Computed values

According to HSE, the aluminum–nitrogen complex (AlZr–NO) in ZrHfO4 in Pc, monoclinic (polar orthorhombic phase, Hf and Zr in alternate (001) planes, charge +3, spin 1/2, on the O site with 1 Hf and 2 Zr at a mean 2.11 Å, about C1 symmetry, nucleus: Hf with 7 O at 2.10 to 2.25 Å, 3.17 Å from the atom with the most spin) (remark: the isotropic part lacks core polarization) has a ¹⁷⁷Hf principal hyperfine coupling constant (smallest in magnitude) of 11.2 MHz, a ¹⁷⁷Hf principal hyperfine coupling constant (middle by magnitude) of 11.4 MHz and a largest-magnitude principal value of the ¹⁷⁷Hf hyperfine tensor of 15.1 MHz.
According to HSE, the tin–tungsten complex (SnHf–WHf) in m-HfO2 (charge -2, spin 1, about C1 symmetry, nucleus: Hf with 7 O at 2.06 to 2.26 Å, 3.39 Å from the atom with the most spin) (remark: hardly checked against measurements for such a metal; the isotropic part lacks core polarization) has a ¹⁷⁷Hf principal hyperfine coupling constant (smallest in magnitude) of 6.39 MHz, a ¹⁷⁷Hf principal hyperfine coupling constant (middle by magnitude) of 6.86 MHz and a largest-magnitude principal value of the ¹⁷⁷Hf hyperfine tensor of 7.22 MHz.
According to HSE, the hafnium–copper complex (Hf_{Si}–Cu_{i}) in quartz (SiO2) in P3_221, trigonal (charge 0, spin 1/2, about C1 symmetry, nucleus: Hf with 4 O at 1.93 to 1.98 Å and 1 Cu at 2.61 Å, part of the defect, 2.61 Å from the atom with the most spin) (remark: hardly checked against measurements for such a metal; this charge is never the stable one; the isotropic part lacks core polarization) has a ¹⁷⁷Hf principal hyperfine coupling constant (smallest in magnitude) of 246 MHz, a ¹⁷⁷Hf principal hyperfine coupling constant (middle by magnitude) of 251 MHz and a largest-magnitude principal value of the ¹⁷⁷Hf hyperfine tensor of 280 MHz.
According to HSE, F on O's site next to a vacancy of O in HfSiO4 in I41/amd (charge 0, spin 1/2, about Cs symmetry, nucleus: Hf with 1 F at 2.06 Å and 7 O at 2.07 to 2.29 Å, 4.36 Å from the atom with the most spin) (remark: hardly checked against measurements for such a metal; this charge is never the stable one; the orbital term is left out, and may be large; the isotropic part lacks core polarization) has a ¹⁷⁷Hf principal hyperfine coupling constant (smallest in magnitude) of 16.5 MHz, a ¹⁷⁷Hf principal hyperfine coupling constant (middle by magnitude) of 16.7 MHz and a largest-magnitude principal value of the ¹⁷⁷Hf hyperfine tensor of 19.9 MHz.